Computed values

WPt6Al6 (Cm) was studied in DFT-PBE, where its density of states within about 0.4 eV of the Fermi energy equals 0.401 states/eV per atom.
Sc4IrPtGa2 (R-3m) was studied in PET-OMat-S (machine-learned potential), where its lowest Γ-point phonon frequency excluding acoustic modes (imaginary reported as negative) equals 46.22 cm-1.
Within DFT-PBE, Sc₂YLuO₆ (No. 123) is found to have a calculated smallest direct gap of 2.536 eV.
Within DFT-PBEsol, Ti₅C₂N₃ (No. 166) is found to have a density of states within about 0.2 eV of the Fermi energy of 0.285 states/eV per atom.